r2SCAN meta-GGA gives Al substituting for W at the coincidence interface of tetragonal WSi2(110) with N-terminated TiN(111) (one solute atom per 0.71 nm², matched at 4:9 surface cells, rotated by 0.2°, TiN strained by 1.2% and 0.4%) (remark: not checked against measurements; an idealized interface, with no sites tried inside the TiN; the fracture surfaces are metastable) a free-surface segregation energy from a substitutional site in bulk WSi2 (negative if bound) (solute on the TiN fracture surface) of -5.92 eV.